{"formula": "the gas-phase dissociative electron attachment e⁻ + Mo(EtCp)(CO)2(NO) → Mo(EtCp)(CO)(NO)⁻ + CO", "xc": "PBE0-D3(BJ)//ωB97X-D3(BJ)", "remark": "not checked against measurements", "thermochemical threshold energy at 0 K [eV]": 0.84}
{"formula": "gas-phase ion-pair formation e⁻ + SnH3(NMe2) → SnH2(NMe2)⁺ + H⁻ + e⁻", "xc": "CCSD(T)//ωB97X-D3(BJ)", "remark": "not checked against measurements", "thermochemical threshold energy at 0 K [eV]": 8.87}
{"formula": "dissociative ionization of gaseous NiI2 into NiI + I⁺ + 2 e⁻ by electron impact", "xc": "PBE0-D3(BJ)//ωB97X-D3(BJ)", "remark": "not checked against measurements; includes a large, rough spin-orbit shift", "thermochemical threshold energy at 0 K [eV]": 12.91}
{"formula": "dissociative electron attachment to gas-phase SiH yielding H⁻ and Si", "xc": "CCSD(T)//ωB97X-D3(BJ)", "remark": "not checked against measurements", "thermochemical threshold energy at 0 K [eV]": 2.33}
{"formula": "the gas-phase ion-pair formation e⁻ + CuCl(OH2) → Cu(OH2)⁺ + Cl⁻ + e⁻", "xc": "B2GP-PLYP-D3(BJ)//ωB97X-D3(BJ)", "remark": "not checked against measurements", "thermochemical threshold energy at 0 K [eV]": 7.41}
{"formula": "gas-phase ion-pair formation e⁻ + InH2(NMe2) → InH(NMe2)⁺ + H⁻ + e⁻", "xc": "B2GP-PLYP-D3(BJ)//ωB97X-D3(BJ)", "remark": "not checked against measurements", "thermochemical threshold energy at 0 K [eV]": 8.88}
{"formula": "the gas-phase dissociative electron attachment e⁻ + SnCpMe3 → SnMe3 + Cp⁻", "xc": "B2GP-PLYP-D3(BJ)//ωB97X-D3(BJ)", "remark": "not checked against measurements", "thermochemical threshold energy at 0 K [eV]": 0.73}
{"formula": "gas-phase dissociative ionization e⁻ + V(NMe2)2 → V(NMe2)⁺ + NMe2 + 2 e⁻", "xc": "ωB97M-V//ωB97X-D3(BJ)", "remark": "not checked against measurements", "thermochemical threshold energy at 0 K [eV]": 9.24}
{"formula": "gas-phase dissociative ionization e⁻ + ZnH(SMe) → Zn(SMe)⁺ + H + 2 e⁻", "xc": "B2GP-PLYP-D3(BJ)//ωB97X-D3(BJ)", "remark": "not checked against measurements", "thermochemical threshold energy at 0 K [eV]": 10.95}
{"formula": "gas-phase dissociative electron attachment e⁻ + BF3(NHMe2) → BF2(NHMe2)⁻ (as loosely held pieces) + F", "xc": "r²SCAN-D4//ωB97X-D3(BJ)", "remark": "not checked against measurements", "thermochemical threshold energy at 0 K [eV]": 7.00}
{"formula": "gas-phase dissociative ionization e⁻ + NiCl2(NMe3) → NiCl(NMe3) + Cl⁺ + 2 e⁻", "xc": "PBE0-D3(BJ)//ωB97X-D3(BJ)", "remark": "not checked against measurements", "thermochemical threshold energy at 0 K [eV]": 16.46}
{"formula": "the gas-phase dissociative electron attachment e⁻ + C2F5COF → CF3CFCFO⁻ + F", "case": "parent molecule: pentafluoropropionyl fluoride", "xc": "PBE0-D3(BJ)//ωB97X-D3(BJ)", "remark": "not checked against measurements", "thermochemical threshold energy at 0 K [eV]": 1.47}
{"formula": "gas-phase ion-pair formation e⁻ + c-C5F8 → C5F7⁺ (SMILES F[C]1C(F)=C(F)C(F)(F)C1(F)F) + F⁻ + e⁻", "case": "parent molecule: octafluorocyclopentene", "xc": "ωB97M-V//ωB97X-D3(BJ)", "remark": "not checked against measurements", "thermochemical threshold energy at 0 K [eV]": 9.79}
{"formula": "the gas-phase dissociative electron attachment e⁻ + Mo(CF3)F5 → Mo(CF3)F4⁻ + F", "xc": "r²SCAN-D4//ωB97X-D3(BJ)", "remark": "not checked against measurements", "thermochemical threshold energy at 0 K [eV]": 0.51}
{"formula": "gas-phase dissociative electron attachment e⁻ + MoO2Cl2(py) → MoOCl2(py)⁻ + O", "case": "py: pyridine", "xc": "B2GP-PLYP-D3(BJ)//ωB97X-D3(BJ)", "remark": "not checked against measurements", "thermochemical threshold energy at 0 K [eV]": 4.53}
{"formula": "dissociative ionization of gaseous BBrI into BBr + I⁺ + 2 e⁻ by electron impact", "xc": "PBE0-D3(BJ)//ωB97X-D3(BJ)", "remark": "not checked against measurements", "thermochemical threshold energy at 0 K [eV]": 12.68}